| Crystal | Case | Method | Remark | Minimum O–Ta bond length [Å] | Length of the longest oxygen–tantalum bond [Å] | r(O_surf–Si_ads) [Å] |
|---|---|---|---|---|---|---|
| amorphous Ta2O5 surface at a coverage of 4.7 OH per nm² | surface O atom (bonded to 2 Ta, and to Si of the adsorbate; 1.8 Å below the adsorbate-free surface's top heavy atom) beside reacted SiMe3Cl (split into C3H9Si (on O) and Cl (with no bond to the surface)), adsorbed at an areal density of 0.79/nm² | r2SCAN+rVV10 | one small patch, and a learned potential made the glass; the surface is metastable, as it has a lower form; other products may be lower | 2.07 | 2.18 | 1.70 |